formula	case	theory	remark	result
Ir(111)-(2×2) with 0.25 ML of O in fcc sites	Br atom (bonded to Ti) of intact adsorbed TiBr4, θ = 0.98 nm⁻²	RPBE ΔSCF on r2SCAN+rVV10 geometries	not checked against measurements; at best metastable, as a reacted form is lower; a bond of the surface opens	Br 3d5/2 binding energy shift relative to Br bonded to Ti in gas-phase TiBr₄ (work function of the adsorbate-free surface added) -2.00 eV
clean (0001) surface of hexagonal La₂O₃	Br atom (bonded to 2 La of the surface; accepting an H bond from O) of reacted HBr (split into Br (on La) and H (on O)), θ = 0.83 nm⁻²	PBEsol ΔSCF on r2SCAN+rVV10 geometries	not checked against measurements; other products may be lower; a little less sure, as it converged slowly	Br 3d5/2 binding energy minus that of Br bonded to H in gaseous HBr -4.42 eV
clean (101̄0)-oriented GaN surface	Br atom (bonded to H, and to Ga of the surface) of intact adsorbed HBr, θ = 1.01 nm⁻²	r2SCAN ΔSCF on r2SCAN+rVV10 geometries	not checked against measurements; at best metastable, as a reacted form is lower	Br 3d5/2 binding energy minus that of Br bonded to H in gaseous HBr -0.75 eV; initial-state term of ΔE_B(Br 3d5/2) relative to Br attached to H in HBr gas 1.48 eV; final-state component ΔE_final of the Br 3d5/2 shift from Br bonded to H in HBr gas -2.23 eV
bare bixbyite In2O3(111)	Br atom (bonded to 2 In of the surface) of reacted HBr (split into Br (on In) and H (on O)), coverage 0.56 per nm²	r2SCAN ΔSCF on r2SCAN+rVV10 geometries	not checked against measurements; other products may be lower	Br 3d5/2 binding energy minus that of Br bonded to H in gaseous HBr -3.33 eV; initial-state term of ΔE_B(Br 3d5/2) relative to Br attached to H in HBr gas -0.65 eV; final-state component ΔE_final of the Br 3d5/2 shift from Br bonded to H in HBr gas -2.68 eV
clean (0001) surface of cobalt	Br atom (bonded to 3 Co of the surface; one of 3 alike) of reacted SiBr4 (split into BrSi (on Co) and 3 × Br (on Co)), θ = 1.19 nm⁻²	RPBE ΔSCF on r2SCAN+rVV10 geometries	not checked against measurements; other products may be lower	Br 3d5/2 binding energy shift relative to Br bonded to Si in gas-phase SiBr₄ (work function of the adsorbate-free surface added) -2.65 eV
(101̄0) surface of AlN with one OH group bound to each outermost aluminum atom and one hydrogen atom to each outermost nitrogen atom	Br atom (no bond to the surface; accepting 2 H bonds from N, accepting 2 H bonds from O) of reacted HBr (split into Br (with no bond to the surface) and H (on O)), θ = 1.08 nm⁻²	HSE06 ΔSCF on r2SCAN+rVV10 geometries	not checked against measurements; the surface is metastable, as it has a lower form; other products may be lower	Br 3d5/2 binding energy minus that of Br bonded to H in gaseous HBr -4.48 eV